Calculations on monoclinic GeSiN2O (P21, #4) (+1.5% equibiaxial strain in (100)) with GLLB-SC yield a theoretical bandgap energy of 5.63 eV.

With revPBE, we obtain for tetragonal Co2NiSi6 (cobalt nickel silicide) (I4/mmm, #139) a formation energy of -0.41 eV/atom.

Calculations on monoclinic HgCdS2 (mercury cadmium sulfide) (Cm, #8) (cell parameters taken from HgZnS2) with PBE yield a harmonic average of the effective mass of holes over crystal directions of 0.193 m_0.

With PBE, we obtain for orthorhombic TiVGe4 (titanium vanadium germanide) (F222, #22) a wavenumber of the lowest-lying optical phonon at the Brillouin zone centre (negative if imaginary) of 74.20 1/cm.

With vdW-DF-C09, we obtain for Zn5STe4 (R3m) (remark: doubtful: it includes the strain energy of another functional's geometry) a formation energy of -0.31 eV/atom.

Calculations on CsCl-type CoSi (Pm-3m) with PBE yield a density of states within about 0.2 eV of the Fermi energy of 0.830 states/eV per atom, an avg. Fermi velocity v_F of 2.490 10⁵ m/s, a spin polarization around the Fermi energy of -57.83 %, a largest atomic spin magnetic moment of 0.603 μB and a relative total energy (P213 phase taken as zero) of 203.1 meV per atom.

With WC, we obtain for body-centered cubic Nb a density of states within about 0.2 eV of the Fermi energy of 1.482 states/eV per atom and an avg. Fermi velocity v_F of 5.716 10⁵ m/s.

Calculations on a sheet of Mo2SeTe3 (+1% uniaxial strain in its plane, at right angles to a shortest lattice vector) with r2SCAN yield a theoretical bandgap energy of 1.31 eV.

Calculations on orthorhombic LaYV2O6 (lanthanum yttrium vanadium oxide) (Pmn21, #31) with PBE (remark: doubtful: it includes the strain energy of another functional's geometry) yield a formation energy of -2.90 eV/atom.

Calculations on a sheet of GeS2 (+1.5% uniaxial strain in its plane, at right angles to a shortest lattice vector) with PBEsol yield an ionization energy of 5.60 eV.

With HSE06, we obtain for orthorhombic InVO4 (indium vanadium oxide) (Cmmm, #65) a theoretical smallest direct gap of 1.962 eV.

Calculations on cubic Li3Sb (lithium antimonide) (Fm-3m, #225) with LDA (remark: without LO-TO splitting) yield a highest Γ-point phonon frequency of 352 1/cm.

With PBE, we obtain for hexagonal CdS (remark: doubtful) a static dielectric constant of 10.0. In experiments on it, the static permittivity is 9.53 (single crystal, SAW substrate).

Calculations on monoclinic Hf3TiSe8 (hafnium titanium selenide) (C2/m, #12) with optB88-vdW yield a cell volume per atom of 24.7 Å^3/atom.

With r2SCAN, we obtain for rhombohedral AuAlTe2 (gold aluminum telluride) (R-3m, #166) a cell volume per atom of 24.2 Å^3/atom.

Calculations on AgCuAu2Sn2 (Immm) with PBE+rVV10L yield a density of states within about 0.2 eV of the Fermi energy of 0.352 states/eV per atom.

Calculations on tetragonal LaLuO3 (lanthanum lutetium oxide) (I4/mcm, #140) with vdW-DF yield a formation energy of -3.62 eV/atom.

With PET-OMAD-S (machine-learned potential), we obtain for orthorhombic Co3NiSi8 (cobalt nickel silicide) (Cmmm, #65) (-1% equibiaxial strain in (010)) a cell volume per atom of 12.4 Å^3/atom.

Calculations on monoclinic In3AlP2As2 (Cm, #8) (+2% equibiaxial strain in (001)) with r2SCAN yield a theoretical bandgap energy of 0.89 eV.

With HSE06@PBE, we obtain for monoclinic GeSi5N8 (Pm, #6) ((010) in-plane biaxial strain of +2.4%, no out-of-plane cell relaxation) a theoretical bandgap energy of 5.33 eV.

With PBE, we obtain for hexagonal Ta2MoN3 (tantalum molybdenum nitride) (P-6, #174) a density of states within about 0.2 eV of the Fermi energy of 0.439 states/eV per atom, a directionally averaged bare plasma frequency of 4.045 eV, a Drude plasma frequency for light polarized in the basal plane of 4.090 eV, a free-carrier plasma energy in the c direction of 3.953 eV, a ρ_0λ averaged over transport directions of 12.70 10⁻¹⁶ Ω m² and a bulk resistivity × MFP, basal plane of 12.43 10⁻¹⁶ Ω m².

With PET-MAD-S 1.6 (machine-learned potential), we obtain for MgTl2As2 (R-3m) a G_H of 19.41 GPa, an isotropic Young's modulus in the Voigt–Reuss–Hill (VRH) scheme of 50.89 GPa, an elastic tensor component C11 of 73.01 GPa, an elastic tensor component C12 of 28.38 GPa, an elastic tensor component C13 of 30.33 GPa and an elastic tensor component C33 of 80.46 GPa.

With LDA, we obtain for tetragonal Y6AlC2Pb (P4/mmm, #123) a Fermi-level density of states of 0.315 states/eV per atom.

With LDA, we obtain for monoclinic intermetallic Fe2IrNi (P2/m, #10) (remark: not the ground state) a density of states within about 0.2 eV of the Fermi energy of 1.408 states/eV per atom, an avg. Fermi velocity v_F of 2.527 10⁵ m/s, a spin polarization around the Fermi energy of 10.31 % and a largest atomic spin magnetic moment of 2.213 μB.

Calculations on tetragonal HgPbSe2 (mercury lead selenide) (P4mm, #99) (P = 2 GPa) with LDA (remark: doubtful) yield a density of states within about 0.2 eV of the Fermi energy of 0.347 states/eV per atom and an avg. Fermi velocity v_F of 6.533 10⁵ m/s.

Calculations on tetragonal ScPO4 (I-4, #82) (+1.6% equibiaxial strain in (001)) with PBE yield an ε_zz (z normal to the (001) plane) of -2.575 %.

Calculations on monoclinic intermetallic Ta2W2Mo3 (C2/m, #12) ((001) in-plane biaxial strain of -2.4%, no out-of-plane cell relaxation) with PBEsol yield a density of states within about 0.2 eV of the Fermi energy of 0.439 states/eV per atom, a strain-induced change in total energy of 38.59 meV per atom and a mean biaxial stress (tension positive) of -16.72 GPa.

With Stillinger-Weber (force field), we obtain for Cd3HgSTe3 (P3m1) a bulk elastic modulus of 47 GPa.

Calculations on rhombohedral Bi2Te3 (bismuth telluride) (R-3m, #166) (+1% equibiaxial strain in (0001)) with GFN1-xTB (tight binding) yield a strain-induced change in total energy of 0.819 meV per atom and a mean biaxial stress (tension positive) of 0.423 GPa.

With LDA, we obtain for rock-salt VN (Fm-3m, #225) a bulk elastic modulus of 361 GPa. Experiment gives VN (B1, Fm-3m) a bulk modulus of 268 GPa (film on MgO substrate).

With RPBE, we obtain for orthorhombic TiSi (titanium silicide) (Cmmm, #65) a wavenumber of the lowest-lying optical phonon at the Brillouin zone centre (negative if imaginary) of 125.3 1/cm.

With LDA, we obtain for orthorhombic intermetallic MnFeCo3Pd3 (Pmmm, #47) a crystal density of 10.57 g/cm³, an avg. NN distance r_NN of 2.510 Å, a unit-cell edge length a of 3.612 Å, a length of lattice vector b of 3.642 Å, a c of 7.247 Å and an average nearest-neighbor distance at the 12-coordinate Pd site of 2.578 Å.